Simulation summary

Compound; Symmetry; Case; Theory; Mean outward shift of the defect site's first shell of neighbours [Å]; Largest shift of a host atom [Å]
FeCo5Ga2; I4/mmm; neutral Fe-on-Ga antisite, 32-atom cell; r2SCAN; -0.027; 0.030
Mn₃TeO₈; #3; neutral O vacancy (site 3 of 4), supercell size: 24 atoms; r2SCAN; 0.018; 0.172
SrCa2Pt8Pd; C2/m; neutral Pt vacancy (7-fold site), 36-atom cell; r2SCAN; -0.033; 0.135
Mn₂ZnC; #194; neutral Zn vacancy, supercell size: 32 atoms; r2SCAN; -0.001; 0.026
Sn₂Si₆C₇Ge; #8; neutral C vacancy (site 4 of 7), supercell size: 32 atoms; r2SCAN; -0.216; 1.481
Ta₂MoN₃; #189; neutral N vacancy, supercell size: 36 atoms; r2SCAN; -0.033; 0.067
Ag₄Sn₃Se₈; #166; neutral Sn vacancy, supercell size: 30 atoms; r2SCAN; -0.054; 1.198
Nb2Ni3Si; P63/mmc; neutral Nb-on-Ni antisite, 36-atom cell; r2SCAN; 0.064; 0.143